Sr₆SiGeO₂ [Imm2] (at 2 GPa) was studied in DFT-LDA, where its theoretical VBM–CBM gap equals 0.00 eV.
orthorhombic RuB₂ was studied in PET-OMat-S (machine-learned potential), where its lowest Γ-point phonon frequency excluding acoustic modes (imaginary reported as negative) equals 167.1 cm-1.
Hf2SnS2Se4 [P3m1] was studied in rVV10, where its directionally averaged hole effective mass (harmonic mean) equals 0.278 mₑ, its G_H equals 21.38 GPa, its E_Hill equals 53.59 GPa, its second-order elastic constant C11 equals 114.0 GPa and its second-order elastic constant C12 equals 26.91 GPa.
Within r2SCAN meta-GGA, Al₂B [P3̄m1] is found to have a product of resistivity and electron mean free path along the c direction of 8.105 10⁻¹⁶ Ω m².
Within AM05, Al3NPAs [P3m1] (+2% uniaxial strain along [1-100]) is found to have an atomic volume of 17.7 A^3/atom.
Ga₄In₂N₃Sb₃ [P3m1] was studied in r2SCAN+SOC, where its E_f equals 0.07 eV/atom.
Within r2SCAN meta-GGA, GaInCu₂Te₂Se₂ [P1] is found to have a lowest Γ-point phonon frequency excluding acoustic modes (imaginary reported as negative) of 58.21 cm-1.
Within DFT (PBEsol), CdScLaMg [F4̄3m] ([100] axis strained uniaxially by -1%) is found to have an atomic volume of 25.5 A^3/atom.